Compound; Symmetry; Case; Theory; Remark; Result
InGaZnO4 quenched into the amorphous state at 3 K ps⁻¹; -; "O atom (bonded to 1 In and 2 Ga; to 2 In and 2 Ga without the defect; 3.24 Å from the defect) at an O vacancy holding one H (charge +1; as H on metal; the missing O was bonded to 3 Ga; nearest metals Ga at 1.6 Å, Ga at 2.1 Å, Ga at 2.7 Å, Ga at 2.8 Å and In at 3.3 Å)"; HSE06 on r²SCAN geometries; "such values missed their lab check; a learned potential made the glass; includes a lasting rearrangement of the glass"; quadrupole coupling C_Q of ¹⁷O 3.65 MHz
Ru(0001) with adsorbed CH3CH2I; -; -; r²SCAN+rVV10//rev-vdW-DF2; the same calculation in rev-vdW-DF2 missed its lab check on binding energies; "harmonic free energy of adsorption at 10 Pa (200 °C) -0.43 eV; harmonic free energy of adsorption at 10 Pa (300 °C) -0.19 eV; harmonic free energy of adsorption at 10 Pa (400 °C) 0.05 eV"
baddeleyite-type hafnium(IV) oxide; -; hafnium-site technetium, overall spin moment 2 μB when the defect charge is -1, 1 μB when it is -2; DD-r²SCAN; such barriers missed their lab check, and real ones can be far lower; "classical capture barrier from the configuration-coordinate curves (electron capture at charge -1) 0.04 eV; Marcus capture barrier (electron capture at charge -1) 0.03 eV"
adsorbed SiF2N(CH3)2 on Si-terminated CoSi2(111); -; -; rev-vdW-DF2; -; "shortest bond from adsorbate N to surface Si 1.99 Å; shortest bond from adsorbate Si to surface Co 2.22 Å; shortest bond from adsorbate Si to surface Si 2.67 Å; C-N bond length within the adsorbate 1.49 Å; N-Si bond length within the adsorbate 1.87 Å; Si-F bond length within the adsorbate 1.62 Å"
(101)-oriented alpha-cristobalite SiO2 with 4.9 Q3 Si-OH surface sites per nm²; -; "band of the rock of CH3 bonded to Si (mixed with the antisymmetric Si-C stretch of CH3 bonded to Si; the 4th highest in wavenumber of 4 such; one mode per cell) at the reacting site after the step O-H* + SiMe3Cl → O-SiMe2Cl* + CH4, cell covering 1.6 square nanometres"; r²SCAN+rVV10; "not checked against measurements; the product may have lower forms"; infrared intensity (per cell, field normal to the surface) 0.5 km/mol
beta-Si3N4; -; Ge_Si-C_Si pair, charge -2, C1 symmetry, local vibrational mode: the highest of 2 found about its light atoms, in a phonon gap; HSE06 at r²SCAN's lattice; "its lab check passed, but had no case like this; further local modes may be missing; may lie within the host's longitudinal optical band"; harmonic wavenumber 784 cm-1
a-InGaZnO (In:Ga:Zn = 10:1:1); -; "In atom (bonded to 6 O; 3.31 Å from the defect) at an O vacancy holding one H (charge +1; as H on metal; the missing O was bonded to 3 In; nearest metals In at 1.9 Å, In at 2.2 Å, In at 2.8 Å, In at 3.3 Å and In at 3.6 Å)"; HSE06 on r²SCAN geometries; "such values missed their lab check, which had only other elements; a learned potential made the glass"; quadrupole coupling C_Q of ¹¹⁵In 188 MHz
Ca2Pd2Cd; Immm, No. 71; structure optimized with r2SCAN, axes chosen so that c > b > a; PBEsol; -; "ballistic conductance per area (across the (001) plane) 0.403 ×10¹⁵ S/m²; ballistic conductance per area (across the (100) plane) 0.609 ×10¹⁵ S/m²; ballistic conductance per area (across the (010) plane) 0.502 ×10¹⁵ S/m²; ballistic conductance per area (across the (110) plane) 0.583 ×10¹⁵ S/m²; ballistic conductance per area (across the (101) plane) 0.606 ×10¹⁵ S/m²; ballistic conductance per area (across the (011) plane) 0.489 ×10¹⁵ S/m²"